Calculated properties

1. WSSe, Sb$_{W}$ center (next to 4 S and 2 Se) in a sheet, 25% Sb doping: TASK (remark: doubtful) electron work function 5.16 eV
2. ZrTaV$_2$Ge$_2$ [P4mm], Zr$_{i}^{0}$ center, supercell size: 24 atoms, reference: pure elements: DFT-PBEsol ΔE$_f$ 7.83 eV
3. SrMg2P2 [P-3m1], (11-20) surface, 12.8 Å film: DFT (LDA) conduction band minimum below the vacuum level 2.99 eV
4. Ti$_6$PtIn [Pm$\bar{3}$], In$_{Ti}^{0}$ center, 32 atoms per supercell: DFT-r2SCAN near-Fermi-level density of states (DOS, window half-width ≈ 0.4 eV) 1.075 states/eV per atom
5. Zr$_4$InGeN$_2$ (11$\bar{2}$0) [P$\bar{6}$m2], 6.5 Å thick layer: r²SCAN+SOC computed bandgap energy 0.00 eV
6. Th$_2$Al$_2$C$_3$ [Pnnm]: DFT-r2SCAN near-Fermi-level density of states (DOS, window half-width ≈ 0.4 eV) 0.133 states/eV per atom
7. Nb$_2$Ni$_7$ (001) [C2/m], 5.9 Å thick layer: DFT-HSE06 (remark: doubtful: it includes the strain energy of another functional's geometry) surface energy per unit area 2.50 J m-2
8. omega-tungsten diboride, Te$_{B}$ center (site 2 of 3), sublattice concentration 1/32: DFT-r2SCAN unit-cell edge length a 3.005 Å, cell length c 15.01 Å, average distance from the dopant site to its 3 nearest neighbors 2.292 Å, volumetric strain based on volume per atom 6.559 %
9. CsZnI3 [C2/m], (001) surface, 12.3 Å film: DFT-r2SCAN surface energy per unit area 0.05 J m-2
10. HfZrSiGeO$_8$ [I$\bar{4}$m2]: mBJ (remark: doubtful) conduction-band effective mass 2.90 m_0
11. Nb$_2$Cu$_3$Al [P6$_3$/mmc]: PET-OMat-S (machine-learned potential) lowest q = 0 optical phonon frequency ν$_{opt}$ (minus sign if imaginary) 102.3 cm-1
12. PbCd$_2$SeTe$_2$ [Cm]: DFT (LDA) harmonic average of the effective mass of holes over crystal directions 0.612 m_0
13. CsRbCd$_2$P$_2$ (11$\bar{2}$0) [P$\bar{3}$m1], 11.0 Å thick layer: DFT (LDA) conduction band minimum below the vacuum level 3.08 eV
14. Y$_2$BiTe (11$\bar{2}$0) [R$\bar{3}$m], 4.4 Å thick layer: AM05 (remark: doubtful: it includes the strain energy of another functional's geometry) surface energy per unit area 0.79 J m-2
15. Pd$_5$AuAs [P4/mmm]: DFT-r2SCAN unit-cell edge length a 3.999 Å, cell length c 6.988 Å
16. MoCu$_3$Se$_4$ [P$\bar{4}$3m]: DFT-r2SCAN unit-cell edge length a 5.605 Å
17. Cu$_2$ZnSiSe$_4$ (copper zinc silicon selenide) [Fmm2]: DFT-r2SCAN volume 21.1 Å³/atom
18. RuRh$_5$Al$_6$ [Immm], Sn$_{Al}$ center (next to 6 Rh and 2 Ru), sublattice concentration 1/12: DFT-r2SCAN (remark: doubtful) substitution energy E$_{sub}$ 2.24 eV
19. La$_4$Sc (101) [I4/mmm], 3.6 Å thick layer: DFT-PBEsol near-Fermi-level density of states (DOS, window half-width ≈ 0.2 eV) 3.307 states/eV per atom
20. HfSnS$_4$ [P2$_1$/m], freestanding sheet, 2-layer-thick film: DFT (LDA) conduction band minimum below the vacuum level 5.55 eV
21. Ti$_5$Fe$_4$Ga [P4/mmm]: SevenNet-0 (machine-learned potential) (remark: without LO-TO splitting) ω$_{max}$(Γ) 288 cm-1
22. ZrRhPdAl [I-4m2]: DFT-r2SCAN unit-cell edge length a 4.176 Å, cell length c 7.334 Å
23. MgLa2P2 [P4/mbm]: DFT-r2SCAN unit-cell edge length a 7.779 Å, cell length c 4.038 Å, calculated density 4.948 g/cm3, mean nearest-neighbor separation 2.899 Å, shortest interatomic contact 2.894 Å
24. Co2NiAl4 [R3m]: AM05 (remark: doubtful: it includes the strain energy of another functional's geometry) formation energy per atom -0.25 eV atom⁻¹